[DFT (r2SCAN)] TaNb3Pd8 (Immm): volume = 15.9 Å³/atom